{"formula": "RbBa7Zr8O24", "sg": "No. 221", "xc": "r2SCAN", "density [g/cm³]": 6.02, "energy above competing phases [meV/atom]": 16, "cohesive energy [eV/atom]": 6.68, "states at Fermi level [per eV per atom]": 0.37}
{"formula": "KTaSe2", "sg": "No. 194", "xc": "r²SCAN+rVV10", "density [g/cm³]": 7.05, "energy above competing phases [meV/atom]": 58, "cohesive energy [eV/atom]": 4.76}
{"formula": "ThRu", "sg": "No. 221", "xc": "r2SCAN", "density [g/cm³]": 12.37, "cohesive energy [eV/atom]": 6.45, "states at Fermi level [per eV per atom]": 0.311}
{"formula": "Pb3CdS4", "sg": "No. 166", "xc": "r²SCAN+rVV10", "density [g/cm³]": 7.29, "energy above competing phases [meV/atom]": 25, "cohesive energy [eV/atom]": 3.54}